DFT results

We ran r2SCAN meta-GGA on a (100)-oriented cubic perovskite BaNbO3 surface and found that its γ_surf is 1.27 J m-2. When a (105)-oriented As4 Sc5 Te1 surface (space group Immm, No. 71) is calculated with DFT-LDA, the γ_surf is 0.79 J m-2. We ran r2SCAN meta-GGA on a (10-12)-oriented B4 Ce2 Ir3 Ru3 surface (space group P6/mmm, No. 191) and found that its γ_surf is 2.29 J m-2. We ran r2SCAN meta-GGA on a (21-30)-oriented Ca1 Pd5 surface (space group P6/mmm, No. 191) and found that its γ_surf is 1.43 J m-2. We ran r2SCAN meta-GGA on a (100)-oriented Al16 Cu16 S15 Se16 Te1 surface (space group C2, No. 5) and found that its γ_surf is 0.66 J m-2. We ran DFT-LDA on a (010)-oriented Ca1 Si3 Sr1 surface (space group Cmcm, No. 63) and found that its γ_surf is 0.66 J m-2. We ran r2SCAN meta-GGA on a (10-2)-oriented Ge5 O24 Si1 Zn12 surface (space group P1, No. 1) and found that its γ_surf is 1.17 J m-2. When a (10-10)-oriented Be5 Sc1 surface (space group P6/mmm, No. 191) is calculated with r2SCAN meta-GGA, the γ_surf is 2.28 J m-2.